Relaxed structures from a DFT study of interstitial O near the interface of SiO2 on the polar faces of 4H-SiC

They can include metastable forms and reference structures, such as a clean host or a free molecule. Learned potentials proposed many of the starting structures, and made any amorphous part.

A periodic cell (C182H16O127Si240, charge +2), relaxed in HSE06:
565
Lattice="10.6704 11.089 0 -11.524 11.089 0 -0.8096 0.6209 25.9901" pbc="T T T"
C 4.054 4.63 0.507
C 3.625 15.725 0.505
C 3.161 7.619 0.624
C 2.733 18.712 0.636
C 0.961 5.296 0.726
C -4.951 6.86 0.71
C 6.153 6.857 0.702
C -2.836 9.027 0.705
C 8.265 9.03 0.713
C -3.571 12.133 0.735
C 7.529 12.133 0.745
C -6.597 12.72 0.654
C 4.499 12.72 0.654
C 0.535 16.389 0.729
C 1.88 2.378 0.77
C -1.091 3.048 0.802
C -1.925 6.062 0.809
C 0.165 8.283 0.795
C -5.802 9.814 0.788
C 5.297 9.815 0.789
C -8.786 10.559 0.769
C 2.307 10.557 0.76
C -0.689 11.198 0.764
C 10.417 11.201 0.779
C 1.45 13.47 0.758
C -1.518 14.138 0.797
C -4.498 14.976 0.785
C 6.595 14.974 0.792
C -2.345 17.155 0.813
C -0.251 19.378 0.816
Si 2.745 5.845 1.165
Si -7.902 13.983 1.235
Si 3.191 13.993 1.218
Si 2.317 16.942 1.172
Si -3.254 7.318 1.349
Si -6.231 8.084 1.335
Si 4.872 8.075 1.315
Si 1.877 8.809 1.32
Si -4.074 10.324 1.27
Si 7.028 10.325 1.272
Si -5.795 16.214 1.292
Si 5.299 16.217 1.295
Si 1.462 19.907 1.35
Si 0.6 3.575 1.389
Si -2.369 4.314 1.395
Si -0.238 6.578 1.432
Si -1.131 9.495 1.369
Si -7.071 11.041 1.366
Si 4.022 11.04 1.353
Si -10.07 11.749 1.388
Si 1.012 11.748 1.361
Si -4.937 13.262 1.353
Si 6.161 13.26 1.356
Si 0.171 14.669 1.385
Si -2.794 15.407 1.393
Si -0.659 17.673 1.442
Si -3.676 18.408 1.35
Si -1.549 20.588 1.384
Si -1.904 12.452 1.497
Si 9.202 12.451 1.507
C 2.744 5.837 3.123
C 3.185 13.997 3.147
C 2.317 16.932 3.13
C -3.232 7.315 3.235
C -6.227 8.07 3.222
C 4.878 8.059 3.2
C 1.88 8.792 3.209
C -4.073 10.31 3.192
C 7.026 10.31 3.203
C -7.069 11.034 3.246
C 1.015 11.755 3.241
C -4.939 13.239 3.24
C -7.909 13.985 3.166
C -5.802 16.197 3.198
C 5.292 16.197 3.201
C -3.654 18.407 3.238
C 1.473 19.894 3.239
C 0.613 3.605 3.269
C -2.372 4.351 3.271
C -0.235 6.564 3.287
C -1.112 9.516 3.254
C 4.016 11.03 3.253
C -10.061 11.756 3.268
C -1.937 12.475 3.333
C 9.169 12.474 3.344
C 6.157 13.235 3.251
C 0.185 14.699 3.266
C -2.795 15.446 3.267
C -0.654 17.661 3.297
C -1.531 20.61 3.269
Si 2.336 4.12 3.819
Si 4.442 6.332 3.816
Si 1.482 7.056 3.833
Si -4.514 8.57 3.833
Si 6.587 8.566 3.829
Si 3.584 9.262 3.797
Si 5.743 11.515 3.844
Si 2.716 12.293 3.791
Si -6.222 14.473 3.841
Si 4.873 14.477 3.839
Si 1.905 15.219 3.818
Si 4.014 17.431 3.824
Si 0.207 1.893 3.924
Si -0.661 4.836 3.888
Si -3.668 5.592 3.853
Si -1.528 7.798 3.881
Si -7.496 9.307 3.866
Si 0.6 10.021 3.855
Si -2.385 10.748 3.892
Si 8.724 10.749 3.904
Si -5.361 11.517 3.86
Si -8.344 12.266 3.857
Si -0.238 12.989 3.907
Si -3.238 13.723 3.886
Si 7.867 13.718 3.894
Si -1.086 15.934 3.891
Si -4.092 16.682 3.853
Si 1.065 18.162 3.852
Si -1.947 18.892 3.89
Si 0.189 21.115 3.882
C 2.341 4.125 5.733
C -3.661 5.591 5.748
C 4.45 6.348 5.729
C 1.478 7.056 5.733
C -4.513 8.564 5.735
C 6.586 8.565 5.737
C 3.575 9.251 5.69
C 2.702 12.289 5.692
C -6.217 14.473 5.743
C 4.879 14.466 5.748
C 1.916 15.209 5.739
C -4.085 16.687 5.747
C 4.023 17.431 5.731
C 1.066 18.161 5.75
C 0.198 1.895 5.8
C -0.662 4.839 5.768
C -1.521 7.802 5.766
C -7.492 9.305 5.761
C 0.605 10.025 5.758
C -2.384 10.755 5.775
C 8.715 10.755 5.788
C -5.36 11.507 5.753
C 5.706 11.493 5.792
C -8.342 12.263 5.761
C -0.25 12.994 5.783
C -3.239 13.725 5.768
C 7.858 13.71 5.78
C -1.084 15.94 5.772
C -1.941 18.897 5.775
C 0.194 21.119 5.777
Si 3.945 10.998 6.03
Si 1.869 8.771 6.348
Si 0.64 3.627 6.379
Si -2.374 4.358 6.37
Si 2.76 5.84 6.377
Si -0.231 6.566 6.359
Si -3.242 7.326 6.359
Si -6.216 8.068 6.37
Si 4.889 8.066 6.356
Si -1.108 9.526 6.388
Si -4.092 10.277 6.393
Si 7.021 10.262 6.403
Si -7.063 11.027 6.39
Si -10.04 11.757 6.405
Si 1.006 11.761 6.364
Si -1.968 12.487 6.376
Si 9.155 12.483 6.391
Si -4.947 13.228 6.375
Si 6.149 13.237 6.385
Si -7.913 13.981 6.386
Si 3.188 13.983 6.379
Si 0.208 14.72 6.377
Si -2.799 15.45 6.37
Si -5.795 16.199 6.356
Si 5.299 16.205 6.361
Si 2.334 16.935 6.382
Si -0.641 17.668 6.371
Si -3.655 18.412 6.362
Si 1.483 19.887 6.39
Si -1.507 20.619 6.4
O 3.487 10.885 7.827
C -2.35 4.363 8.249
C -0.22 6.567 8.237
C -3.237 7.331 8.236
C -1.973 12.492 8.249
C -2.79 15.45 8.248
C -5.795 16.207 8.241
C 5.303 16.201 8.248
C -0.631 17.671 8.248
C -3.653 18.426 8.242
C -1.496 1.397 8.265
C 0.656 3.634 8.258
C 2.767 5.854 8.277
C -6.208 8.066 8.265
C 4.891 8.095 8.268
C -9.177 8.797 8.28
C 1.865 8.756 8.253
C -1.1 9.534 8.275
C -4.088 10.283 8.284
C 7.1 10.284 8.3
C -7.059 11.025 8.287
C -10.032 11.763 8.294
C 0.983 11.779 8.268
C -4.95 13.222 8.257
C 6.212 13.24 8.275
C -7.907 13.981 8.284
C 3.202 13.952 8.296
C 0.225 14.714 8.257
C 2.335 16.93 8.28
C -1.479 20.625 8.285
C 4.48 11.154 8.653
Si -1.935 6.118 8.826
Si -1.485 14.198 8.849
Si -4.528 14.948 8.836
Si -2.35 17.201 8.828
Si -1.037 3.114 8.857
Si -4.069 3.9 8.85
Si 1.06 5.348 8.912
Si -4.932 6.84 8.893
Si -7.9 7.57 8.92
Si 3.194 7.567 8.926
Si 0.153 8.269 8.896
Si -2.815 9.046 8.902
Si -5.79 9.788 8.924
Si 2.045 10.447 8.907
Si -8.755 10.525 8.919
Si -11.737 11.269 8.917
Si -0.728 11.275 8.904
Si -3.667 12.013 8.916
Si 7.499 12.02 8.949
Si -6.642 12.745 8.942
Si -9.604 13.494 8.928
Si 1.481 13.497 8.938
Si -7.485 15.699 8.919
Si 3.608 15.715 8.926
Si 0.63 16.437 8.914
Si -5.345 17.909 8.893
Si -0.205 19.386 8.907
Si -3.16 20.118 8.919
Si 5.521 9.669 9.053
Si 4.562 12.953 9.102
C -1.029 3.1 10.714
C -1.922 6.129 10.673
C 2.367 10.541 10.735
C -1.461 14.184 10.707
C -4.531 14.939 10.684
C 6.575 14.949 10.697
C -2.35 17.212 10.674
C 1.065 5.35 10.818
C -4.922 6.836 10.786
C -7.893 7.572 10.822
C 3.214 7.574 10.822
C 0.206 8.302 10.781
C -2.795 9.05 10.793
C -5.781 9.788 10.825
C -8.758 10.528 10.804
C -11.75 11.278 10.806
C -0.66 11.279 10.79
C -3.64 12.015 10.823
C -9.604 13.505 10.831
C 1.499 13.509 10.834
C -7.475 15.703 10.822
C 3.621 15.706 10.831
C 0.635 16.434 10.82
C -5.344 17.922 10.788
C -0.217 19.385 10.794
C -3.202 20.135 10.809
C 5.363 9.77 10.906
C 7.471 12.021 10.853
C -6.636 12.744 10.869
C 4.49 12.79 10.968
Si -2.342 4.365 11.106
Si -2.784 15.446 11.095
Si -5.314 5.106 11.402
Si -0.246 6.564 11.4
Si -3.206 7.305 11.392
Si -9.186 8.805 11.424
Si 1.914 8.791 11.409
Si -1.081 9.546 11.394
Si -4.072 10.285 11.442
Si -10.034 11.77 11.414
Si 1.049 11.786 11.4
Si -5.741 16.179 11.394
Si -0.673 17.654 11.403
Si -3.624 18.386 11.4
Si -1.483 20.635 11.41
Si -1.481 1.435 11.476
Si 0.62 3.627 11.463
Si 2.777 5.841 11.458
Si 4.92 8.038 11.506
Si -6.188 8.067 11.47
Si 7.077 10.287 11.492
Si -7.066 11.003 11.485
Si 4.058 11.013 11.496
Si -1.936 12.521 11.458
Si -4.912 13.256 11.455
Si 6.231 13.283 11.515
Si -7.912 13.993 11.506
Si 0.18 14.721 11.463
Si 2.343 16.944 11.462
Si 3.173 14.026 11.553
C -2.342 4.342 12.827
C -2.774 15.429 12.816
C 1.068 11.766 13.247
C -5.266 5.087 13.277
C -0.27 6.54 13.294
C -3.184 7.274 13.28
C -9.206 8.801 13.294
C 1.895 8.811 13.272
C -1.07 9.562 13.256
C -4.067 10.284 13.326
C -10.032 11.773 13.267
C -5.694 16.173 13.269
C -0.7 17.622 13.299
C -3.609 18.359 13.29
C -1.489 20.651 13.274
C -1.493 1.46 13.445
C 0.579 3.634 13.409
C 2.799 5.866 13.356
C -6.167 8.06 13.406
C 4.934 8.054 13.426
C 7.047 10.287 13.362
C -7.066 10.984 13.403
C 4.032 10.985 13.4
C -1.931 12.543 13.424
C -4.892 13.27 13.382
C 6.223 13.28 13.425
C 0.147 14.717 13.407
C 2.367 16.953 13.362
C -7.929 14.017 13.464
C 3.162 14.024 13.49
Si -3.442 5.445 13.8
Si -1.491 7.82 13.845
Si -1.322 15.884 13.848
Si -3.874 16.524 13.797
Si -2.712 2.894 13.906
Si -0.884 4.802 13.85
Si -6.533 6.307 13.93
Si 4.568 6.293 13.934
Si 1.436 7.08 13.886
Si 0.626 10.05 13.874
Si -10.46 10.053 13.891
Si -2.36 10.777 13.929
Si -3.159 13.972 13.876
Si 1.005 18.169 13.9
Si -1.912 18.906 13.855
Si 0.248 1.881 14.002
Si 2.259 4.203 14.046
Si -4.422 8.531 13.961
Si 6.685 8.525 13.982
Si -7.53 9.22 14.04
Si 3.566 9.217 14.042
Si 8.759 10.781 13.957
Si -5.345 11.522 13.97
Si 5.761 11.525 13.989
Si -8.348 12.241 13.968
Si 2.744 12.242 13.969
Si -0.193 12.964 13.986
Si -6.163 14.506 13.966
Si 4.937 14.518 13.988
Si 1.819 15.299 14.059
C -2.351 4.426 15.144
C -2.793 15.495 15.134
H 1.28 7.18 15.331
H 0.842 18.239 15.345
O -1.544 7.95 15.471
O -10.414 10.224 15.53
O 0.679 10.213 15.513
O -1.968 19.032 15.482
O -6.298 6.171 15.554
O 4.806 6.158 15.555
O -4.092 8.563 15.586
O 7.014 8.561 15.604
O 3.321 8.942 15.648
O -2.348 10.513 15.554
O 8.763 10.512 15.58
O -5.455 11.537 15.582
O 5.618 11.527 15.595
O -8.558 12.122 15.594
O 2.532 12.106 15.589
O 0.015 12.742 15.637
O -5.998 14.721 15.591
O 5.098 14.736 15.61
O 0.447 1.669 15.656
O 1.992 4.499 15.652
O -7.766 8.94 15.65
O 1.546 15.588 15.664
Si -2.599 9.005 16.128
Si -3.014 20.09 16.145
H -2.364 4.472 16.229
Si -9.981 11.64 16.228
Si 1.106 11.626 16.219
H -2.811 15.535 16.219
Si -6.334 15.999 16.528
Si 4.754 16.02 16.537
H -0.691 1.785 17.105
Si 2.399 5.139 17.096
O 2.445 6.753 17.077
Si 3.075 8.249 17.117
Si -8.023 8.253 17.116
Si -5.302 11.841 17.15
H -1.123 12.877 17.097
Si 1.96 16.235 17.104
O 2.008 17.848 17.084
Si 5.791 11.841 17.161
O -4.068 12.862 17.32
O 7.026 12.863 17.317
O -7.648 15.656 17.396
O 3.44 15.668 17.399
O -4.839 5.296 17.671
O -2.339 8.944 17.692
O -6.634 12.557 17.743
O -5.254 16.365 17.662
O -2.758 20.031 17.707
O -6.567 8.19 17.795
O 4.533 8.198 17.789
O -9.871 11.5 17.825
O 1.219 11.488 17.815
O 4.46 12.555 17.753
O -5.033 10.406 17.858
O 6.071 10.409 17.869
O -1.083 1.551 17.954
O -1.504 12.641 17.95
O -9.022 9.106 18.058
O 2.074 9.098 18.058
O 1.505 4.593 18.324
O 1.07 15.684 18.331
Si -2.918 13.248 18.388
Si 8.176 13.25 18.387
O -2.394 3.783 18.506
O -2.814 14.869 18.509
Si -5.524 9.072 18.641
Si 5.576 9.072 18.645
O -2.157 6.479 18.707
O -2.581 17.566 18.712
Si -2.711 7.986 18.936
Si -9.624 10.321 18.942
Si 1.472 10.318 18.939
Si -3.135 19.071 18.948
O -4.32 8.075 19.038
O -4.746 19.162 19.043
Si -6.976 13.308 19.143
Si 4.118 13.312 19.15
Si -5.226 5.046 19.268
O -8.536 13.698 19.268
O 2.557 13.7 19.269
Si -5.649 16.126 19.259
O -6.048 14.575 19.418
O 5.045 14.582 19.417
Si -2.408 5.074 19.487
Si -2.833 16.16 19.489
Si 1.883 3.711 19.648
H -6.276 5.942 19.743
O 0.063 10.02 19.655
Si 1.451 14.802 19.652
H -6.699 17.027 19.725
O -0.365 21.107 19.654
O -3.353 12.547 19.779
O 7.737 12.551 19.779
O -6.238 9.559 19.989
O 4.857 9.56 19.99
O -3.879 5.23 20.142
O -4.306 16.316 20.14
O 0.529 3.007 20.184
O -8.592 10.656 20.163
O 2.507 10.659 20.157
O 0.1 14.094 20.19
O -2.052 8.592 20.263
O -6.572 12.252 20.285
O 4.522 12.258 20.294
O -2.479 19.676 20.276
O -1.312 4.85 20.643
O -1.74 15.939 20.648
Si -7.044 10.765 20.67
Si 4.053 10.768 20.671
Si -1.011 9.689 20.815
Si -1.435 20.778 20.818
O 2.434 4.657 20.872
O 2.005 15.747 20.874
Si -0.514 3.595 21.287
O -1.853 10.976 21.313
O 9.243 10.977 21.308
Si -2.853 12.252 21.279
Si 8.245 12.253 21.277
Si -0.943 14.684 21.292
O -1.557 2.459 21.733
O -1.985 13.547 21.735
O 1.05 6.694 21.759
O 0.624 17.787 21.765
O -0.242 9.012 22.071
O -0.664 20.108 22.076
Si 1.652 5.243 22.17
O -6.582 10.68 22.221
O 4.516 10.68 22.222
O -4.175 12.024 22.208
O 6.923 12.023 22.209
Si 1.223 16.335 22.172
O 0.413 4.214 22.485
O -0.015 15.304 22.488
Si 0.19 7.63 22.756
Si -0.235 18.725 22.763
Si -5.476 11.528 23.061
Si 5.624 11.527 23.062
O -1.129 6.788 23.22
O -1.555 17.883 23.222
O 2.531 5.498 23.507
O 2.104 16.586 23.508
O -6.302 12.656 23.842
O 4.798 12.657 23.841
O 1.14 7.914 24.045
O -2.276 4.458 24.127
O -2.702 15.555 24.127
O 0.712 19.005 24.054
O -7.41 14.786 24.239
O 3.689 14.789 24.245
O -1.35 2.029 24.339
O -6.022 5.991 24.325
O -7.172 8.179 24.286
O -4.429 8.245 24.299
O 3.933 8.186 24.28
O 2.374 10.113 24.343
O -4.939 10.654 24.299
O 6.161 10.654 24.303
O -0.009 11.252 24.345
O -1.776 13.123 24.331
O -6.451 17.079 24.32
O -4.85 19.336 24.298
O -8.721 10.116 24.352
O -2.394 10.373 24.35
O -11.104 11.249 24.353
O -8.903 12.671 24.382
O 2.198 12.67 24.378
O -2.816 21.463 24.361
Si -1.513 5.873 24.484
Si -1.938 16.969 24.486
Si -7.849 16.261 24.605
Si 3.249 16.266 24.606
Si -5.787 7.514 24.83
Si 5.316 7.511 24.822
Si -8.666 8.561 24.774
Si 2.434 8.557 24.76
Si -3.793 9.673 24.838
Si 7.309 9.674 24.843
Si -7.448 13.289 24.755
Si 3.652 13.29 24.752
Si -9.603 11.322 24.915
Si 1.492 11.321 24.903
Si -1.478 11.629 24.89
Si 9.626 11.628 24.904
Si -2.308 3.12 25.066
Si -2.737 14.212 25.06
O -0.108 5.657 25.309
O -0.533 16.751 25.311
O -2.551 6.759 25.37
O -4.084 13.232 25.353
O 7.011 13.232 25.363
O -2.97 17.858 25.374
H 0.988 3.007 25.665
H -0.675 8.853 25.692
H -6.642 10.445 25.686
H 4.462 10.455 25.686
H 0.555 14.107 25.654
H -5.277 15.585 25.681
H 5.814 15.578 25.688
H -1.081 19.954 25.712
